Calculations on a neutral Ga vacancy (site 3 of 5) in InGa5AlSb7 [Cm] (28-atom cell, from the pure elements) with HSE06 (remark: doubtful: it includes the strain energy of another functional's geometry) yield a formation enthalpy of 2.92 eV.
With HSE06, we obtain for a (112̄0) slab of MgLuAlO₄ [R3m, #160] (5.0 Å film) a calculated lowest direct band-gap energy E_dir of 4.533 eV.
Calculations on Ga₅AlN₃Sb₃ [Cm, #8] with MACE-MPA-0 (machine-learned potential) yield a shear modulus (VRH average) of 18.23 GPa, a Hill Young's modulus E_H of 49.45 GPa, a polycrystalline Poisson's ratio ν (Hill average) of 0.356, a longitudinal sound speed in the polycrystalline material of 3.787 km s⁻¹, a polycrystalline shear wave velocity of 1.789 km s⁻¹ and a Debye temperature derived from elastic moduli of 224.5 K.
Calculations on Ni_Cr in WMoCrC₃ [P6̄, #174] (1 in 6) with r2SCAN+rVV10 yield an energy of substitution of 2.64 eV.
Calculations on the (11-20) surface of TlMnVCl6 [P312] (9.5 Å film) with HSE06 yield an E_vac − E_CBM of 4.89 eV.
Calculations on a (110) slab of Fe₆Co [I4/mmm, #139] (9.9 Å film) with r²SCAN yield a density of states within about 0.2 eV of the Fermi energy of 0.761 states/eV per atom, a spin polarisation in the vicinity of the Fermi level of -62.18 % and a max. atomic spin moment m_s of 3.039 μB.
With HSE06, we obtain for Fe₃SnC [Pm3̄m, #221] a density of states within about 0.4 eV of the Fermi energy of 0.147 states/eV per atom.
With optB86b-vdW, we obtain for Cd_Bi in Ca₂Bi₂Se₅ [P3̄m1, #164] (1 in 8) (remark: doubtful: it includes the strain energy of another functional's geometry) an energy of substitution of 0.77 eV.
With r²SCAN, we obtain for Zn₅SSe₂Te₂ [I4̄m2, #119] a formation energy per atom of -0.73 eV atom⁻¹.
With r²SCAN, we obtain for Ti_Ta in Ta₃Al₂C [P4₁32, #213] (1 in 12) an energy of substitution of -0.42 eV.
With HSE06, we obtain for Mg₃HfNi₄ [P4/mmm, #123] (remark: doubtful: it includes the strain energy of another functional's geometry) a formation energy per atom of -0.22 eV atom⁻¹.
Calculations on a (010) slab of HfGeSi₂O₈ [Cmm2, #35] (9.5 Å film) with HSE06 yield an E_vac − E_CBM of 3.73 eV.